Computed values

In₂Sb₄O₈BrCl (space group I4/mmm, No. 139) / optB88-vdW (remark: doubtful: the cell and its end members may not have kept one structure) / mixing energy relative to InSb₂O₄Br and InSb₂O₄Cl in the P4/mmm structure: 2.131 meV atom⁻¹